Calculated properties

Calculations on gaseous IrCp(C4H6) (name: (butadiene)(cyclopentadienyl)iridium) with ωB97X-D3(BJ) yield a shortest Ir-C distance (center to ligand) of 2.111 Å, a longest Ir-C distance (center to ligand) of 2.259 Å and a C4H6-Ir-Cp angle of 174 degrees.
With PBE0-D3(BJ), we obtain for gaseous IrCp(CO)(NCMe) (NCMe: acetonitrile) a shortest Ir-C distance (centre to ligand) of 1.819 Å, a longest Ir-C distance (centre to ligand) of 2.301 Å, a Ir-N distance (centre to ligand) of 1.947 Å, an intrinsic atomic orbital charge on the central Ir of 0.60 e and a Bader charge on the central Ir of 0.58 e.
With ωB97X-D3(BJ), we obtain for gaseous Ir(MeCp)(CO)2⁺ (doublet, cation of: dicarbonyl(methylcyclopentadienyl)iridium) a shortest Ir-C distance (center to ligand) of 1.930 Å, a longest Ir-C distance (center to ligand) of 2.266 Å, a C-Ir-C angle of 94 degrees and a C-Ir-MeCp angle of 131 degrees.